Calculated properties

Cd<sub>2</sub>SSe [R-3m]
functional: LDA
mean density of states in a window of roughly ±0.4 eV centred on E<sub>F</sub>: 0.152 states/eV per atom